Computed values

When gaseous Ru(CO)4(py)⁺ (doublet, cation of: tetracarbonyl(pyridine)ruthenium) is calculated with ωB97X-D3(BJ), the highest Hirshfeld spin population on one carbonyl ligand is 0.09 and the Hirshfeld spin population on the pyridine ligand is 0.05.